With rev-vdW-DF2//r²SCAN+rVV10, we obtain for the reaction O(g) → O(surface) on Si0.5Ge0.5(100)-(2×1), with one H on each dimer atom, after adsorbing 19.6 O per nm² (1.23 nm² cell) (remark: r2SCAN+rVV10 missed its lab check on metals; a rebuilt layer, which a real surface needn't reach; one random arrangement of the alloy) a mean reaction energy (from zero up to this coverage) of -6.69 eV.